Calculations on the (0001) surface of Ba3V2S8 (R-3m) with r2SCAN+rVV10 yield a valence band maximum below the vacuum level of 4.33 eV.
With DFT-r2SCAN, we obtain for O$_{7}$PbZr$_{3}$ (P2$_{1}$/m, monoclinic) a ρ$_{calc}$ of 6.03 g/cm^3, an energy relative to competing phases of 58 meV atom⁻¹ and a cohesive energy (E$_{coh}$) of 6.85 eV per atom.
With DFT-r2SCAN, we obtain for the (310) surface of I$_{4}$NbORb (C2, monoclinic) a specific surface energy of 0.10 J/m^2.
Calculations on the (11$\bar{2}$1) surface of CaCu$_{3}$Pd$_{2}$ (P6/mmm, hexagonal) with RPBE yield a RPBE molecular adsorption energy of CO$_{2}$ of -0.18 eV.
With DFT-r2SCAN, we obtain for the (001) surface of O$_{4}$TiZn$_{2}$ (Imma, orthorhombic) a specific surface energy of 1.11 J/m^2.
With r2SCAN+rVV10, we obtain for β-B$_{3}$Si a B$_{0}$ of 165 GPa.
As measured, LaTe3 (Cmcm) has a density of 6.88 g/cm³ (orthorhombic (pseudotetragonal)). Calculations on LaTe$_{3}$ (Cmcm, orthorhombic) with rev-vdW-DF2 yield a ρ$_{calc}$ of 6.74 g/cm^3, an energy relative to competing phases of -11 meV atom⁻¹ and a D(E$_{F}$) of 0.25 per eV per atom.
Calculations on Ag$_{4}$AuLi$_{4}$ (I4/mmm, tetragonal) with DFT-r2SCAN yield a ρ$_{calc}$ of 7.56 g/cm^3, an energy relative to competing phases of 8 meV atom⁻¹, a cohesive energy (E$_{coh}$) of 2.60 eV per atom and a D(E$_{F}$) of 0.20 per eV per atom.
Calculations on the (110) surface of CuHgSe$_{2}$ (I$\bar{4}$2d, tetragonal) with r2SCAN+rVV10 yield a work function φ of 5.67 eV.
Calculations on the (0001) surface of Pt3SnBi5 (P31m) with DFT-r2SCAN yield a specific surface energy of 0.24 J/m^2.
As measured, B2O3 (phase not stated) has a mean surface energy of 0.096 J/m² (solid). With DFT-r2SCAN, we obtain for beta-B2O3 (Cmc21) a Wulff shape flatness of 1.37, a proportion of the equilibrium particle surface occupied by the dominant facet type of 44 %, a weighted surface energy of the Wulff shape of 0.81 J/m^2 and an E$_{f}$ of a 5 nm nanoparticle of -2.480 eV per atom.
With DFT-r2SCAN, we obtain for Y3FeGe3 (C2/m) a shear modulus of 60 GPa and a Young's modulus of 145 GPa.
Calculations on the (0001) surface of Zr2GaC (P63/mmc) with the study of adsorption in HSE06+D4 (starting from r2SCAN's structures) yield a HSE06+D4 adsorption energy of hydrogen of -1.69 eV, a HSE06+D4 adsorption energy of nitrogen of -2.93 eV and a ΔE_H* − ΔE_N* at the HSE06-D4 level of 1.238 eV.
Calculations on Hg$_{2}$Mg$_{3}$S$_{5}$ (I$\bar{4}$m2, tetragonal) with DFT-HSE06 yield a computed direct band gap of 1.97 eV.
Calculations on a Fe$_{Bi}$ center in BiLaO$_{3}$ (R3c, rhombohedral) with r2SCAN, against HSE06's band edges yield an E$_{C}$ − E$_{D}$ of 3.18 eV, an acceptor level position above E$_{v}$ of 2.52 eV and a depth ΔE of the deepest defect level from the closer of E$_{c}$ and E$_{v}$ of 1.87 eV.
Calculations on the (001) surface of TaNb4B6 (Amm2) with the study of adsorption in HSE06 (starting from r2SCAN's structures) (remark: on one of two sides that nearly tie) yield a HSE06 adsorption energy of H of -1.22 eV.
With derived from HSE06, and from the study of doping limits (r2SCAN, against HSE06's band edges), we obtain for zincblende GaN (F$\bar{4}$3m, cubic) a separation of the n-type and p-type Fermi-level pinning energies of 4.41 eV.
Calculations on the (100) surface of Ca$_{3}$Ga$_{2}$Ge$_{4}$O$_{14}$ (C2, monoclinic) with DFT-r2SCAN yield a specific surface energy of 0.92 J/m^2.
With DFT-r2SCAN, we obtain for O$_{8}$Ta$_{3}$ (Pmma, orthorhombic) a ρ$_{calc}$ of 7.54 g/cm^3, an energy relative to competing phases of 91 meV atom⁻¹, a cohesive energy (E$_{coh}$) of 7.10 eV per atom and a D(E$_{F}$) of 0.24 per eV per atom.
Calculations on a V$_{In}^{0}$ center in InLa$_{2}$Te (Cmcm, orthorhombic) with DFT-r2SCAN yield a net moment change per monovacancy (ΔM$_{vac}$) of 0.00 Bohr magnetons.
Calculations on the (001) surface of AgGeMn$_{6}$N$_{2}$ (P4/mmm, tetragonal) (slab: large) with DFT-r2SCAN yield an E$_{ad}$ of H using r²SCAN of -0.16 eV, an E$_{ad}$ of N using r²SCAN of -0.69 eV and an E$_{ads}$(H) − E$_{ads}$(N) (r2SCAN) of 0.53 eV.
With r2SCAN+U, at the ground state's structure, we obtain for I$_{4}$NaY (P2/m, monoclinic) an estimated depth of the Ce³⁺ 5d level below the conduction band edge of 0.65 eV.
With DFT-PBEsol, we obtain for the (010) surface of Hf15PtC8N8 (P1) a specific surface energy of 1.95 J/m^2.
Calculations on KNdO$_{3}$Pd (C2/m, monoclinic) with DFT-r2SCAN yield a B$_{0}$ of 83 GPa.